Computed values

| Formula | Space group | System | Theory | Remark | Result |
|---|---|---|---|---|---|
| filled skutterudite Ru$_4$LaAs$_{12}$ | Im$\bar{3}$, #204 | - | r²SCAN+SOC | - | mean density of states in a window of roughly ±0.4 eV centred on E$_F$ 0.430 states/eV per atom |
| hexagonal ScLuLa$_2$O$_6$ (11$\bar{2}$0) | P$\bar{6}$m2, #187 | 5.6 Å thick layer | DFT-HSE06 | - | calculated lowest direct bandgap 3.936 eV |
| orthorhombic CdZn$_4$S$_3$Se$_2$ | Immm, #71 | - | DFT-r2SCAN | - | Zn–neighbour distance averaged over the 6 closest atoms 2.616 angstrom |
| α-zinc orthovanadate | - | Re replacing vanadium, sublattice concentration 1/4 | DD-PBE0 | - | calculated E$_{LUMO}$ − E$_{HOMO}$ 2.380 eV; total spin magnetic moment of the cell 2 Bohr magnetons; maximum atom-resolved spin moment 1.477 Bohr magnetons |
| Pb3SnS4 | P21/m | - | DFT-HSE06 | - | lattice parameter a 7.420 angstrom; b-axis lattice constant 4.198 angstrom; unit cell dimension c 13.91 angstrom; density ρ 6.741 g/cm^3; nearest-neighbor distance averaged over all atoms 2.742 angstrom; angle β between the conventional lattice vectors a and c 99.20 deg |
| tetragonal Ag$_4$NaCl$_5$ (100) | I4/mmm, #139 | 3.9 Å thick layer | mTASK | - | E$_{vac}$ − E$_{VBM}$ 5.99 eV |
| monoclinic TiZrN | C2/m, #12 | - | r²SCAN+SOC | doubtful: it includes the strain energy of another functional's geometry | formation energy from the elements -1.37 eV/atom |
| Nb2W2S7Se | P1 | neutral Se-on-W antisite (next to 5 S and 1 Se), 24-atom cell | DFT (LDA) | - | mean density of states in a window of roughly ±0.4 eV centred on E$_F$ 0.367 states/eV per atom |
| Sn4S7Te | Pm | neutral Sn-on-S antisite (site 4 of 7), 24-atom cell | rev-vdW-DF2 | - | mean density of states in a window of roughly ±0.4 eV centred on E$_F$ 0.227 states/eV per atom |
| monoclinic VKS$_2$O$_8$ | C2/m, #12 | - | SOGGA | - | maximum atom-resolved spin moment 1.864 Bohr magnetons |
| WMoTe4 | - | Ta substituting for W in a sheet, 1 in 6 | DFT-r2SCAN | - | electron work function 5.07 eV |
| hexagonal AlCu$_2$Ca (10$\bar{1}$0) | P6$_3$/mmc, #194 | 7.3 Å thick layer | PET-OMAD-S (machine-learned potential) | - | surface energy γ 1.31 J/m^2 |
| WRh3 | Pmmn | (001) surface, 14.2 Å film | rev-vdW-DF2 | - | mean density of states in a window of roughly ±0.2 eV centred on E$_F$ 0.991 states/eV per atom |
| InAgAuY | - | slab model of the (110) surface, slab thickness of about 10 Å | vdW-DF-C09 | - | mean density of states in a window of roughly ±0.2 eV centred on E$_F$ 0.556 states/eV per atom |
| monoclinic VTi$_3$C$_2$N$_2$ | C2/m, #12 | - | DFT-r2SCAN | - | formation energy from the elements -1.35 eV/atom |
| orthorhombic AlAg$_2$Sc$_2$ | Cmmm, #65 | - | PET-OMat-S (machine-learned potential) | - | G$_{Hill}$ 30.10 GPa; Hill Young's modulus E$_H$ 79.96 GPa; Hill-averaged Poisson ratio 0.329; isotropic aggregate V$_P$ 4.568 km s⁻¹; transverse sound velocity v$_t$ of the polycrystalline aggregate 2.308 km s⁻¹; θ$_D$ from the mean sound velocity 286.0 K |